Simulation summary

Q: What does DFT-PBEsol give for a (11-20)-oriented 4H-zinc sulfide surface (3.8 Å thick)?
A: The mean nearest-neighbor separation is 2.237 Å, the extent of the slab's atomic coordinates along the surface normal is 2.236 Å and the shortest nearest-neighbor distance is 2.236 Å.

Q: What does DFT-PBEsol give for a neutral Ge vacancy (next to 2 Ge and 6 Pt) in Pt8Ge3Si5 in Pm (32-atom cell)?
A: The density of states within about 0.4 eV of the Fermi energy is 0.256 states/eV per atom.

Task: estimate the DFT-PBEsol result for the (110) surface of RuCoAl2 in P4/mmm (4.1 Å film).
Answer: density of states within about 0.2 eV of the Fermi energy 1.446 states/eV per atom

Q: What does MACE-MPA-0 (machine-learned potential) give for Al3InPAs2Sb in Pmm2?
A: The incompressibility is 67 GPa.

Task: estimate the DFT-PBEsol result for a (11-20)-oriented trigonal ScInCu2O4 surface in #164 (8.1 Å thick).
Answer: surface energy 1.02 J m-2

Task: estimate the DFT-PBE result for monoclinic Na6Cl5Br in #10.
Answer: calculated largest energy gap near the Fermi level 4.782 eV and calculated HOMO-LUMO gap 4.782 eV

Q: What does DFT (LDA) give for the (110) face of indium phosphide (InP) (10.5 Å thick)?
A: The IP is 5.45 eV.
Experiment gives it an ionisation energy of 5.68 eV (single crystal, (110) face, photoelectric threshold).

Task: estimate the DFT-PBE result for Al substituting for Si (site 3 of 3) in 6H-SiC in P63mc (1 in 24).
Answer: substitutional energy 1.61 eV

Q: What does DFT-PBE give for the (001) face of cubic hafnium phosphide (HfP) in #225 (13.1 Å thick)?
A: The mean nearest-neighbor separation is 2.564 Å, the extent of the slab's atomic coordinates along the surface normal is 10.85 Å and the shortest nearest-neighbor distance is 2.477 Å.

Q: What does PBE+D3(BJ) give for orthorhombic AuAgCs2O2 in #69?
A: The ΔEf is -0.89 eV atom⁻¹.

Q: What does DFT-PBEsol give for a (11-20)-oriented trigonal ZnCuO2 surface in #156 (4.8 Å thick)?
A: The mean nearest-neighbor separation is 1.863 Å, the extent of the slab's atomic coordinates along the surface normal is 3.253 Å and the shortest nearest-neighbor distance is 1.822 Å.

Task: estimate the DFT-PBE result for a chlorine atom occupying a sulfur lattice site (ClS) (site 1 of 5) in trigonal Hf3S5Se in #156 (substituted fraction x = 1/20) (remark: doubtful: it includes the strain energy of another functional's geometry).
Answer: substitutional energy 0.13 eV